Calculated properties

Q: What does B2GP-PLYP-D3(BJ)//ωB97X-D3(BJ) give for the reaction SeCl(NCO)(g) + e⁻ → Se(NCO)⁺(g) + Cl⁻(g) + e⁻ (remark: not checked against measurements)?
A: The thermodynamic threshold (T = 0 K) is 7.90 eV.